Computed values

formula; case; method; remark; Eb (positive if bound) vs. interstitial H 5.8 Å into amorphous InGaZnO4, EF at the valence band maximum of amorphous InGaZnO4 [eV]; H binding energy relative to interstitial H 5.8 Å into a-InGaZnO4, positive if bound, EF at midgap of a-InGaZnO4 [eV]; Eb (positive if bound) vs. interstitial H 5.8 Å into amorphous InGaZnO4, EF at the conduction band minimum of amorphous InGaZnO4 [eV]
defect complex of W_Ga and H near the interface of amorphous HfO2 on amorphous InGaZnO4; depth in a-InGaZnO4 = 6.1 Å, relative to interface 1; hybrid DFT (HSE06); "one site in one model; includes a wider rearrangement of the stack; an unsure charge correction; not checked against measurements"; -0.16; -0.16; -0.16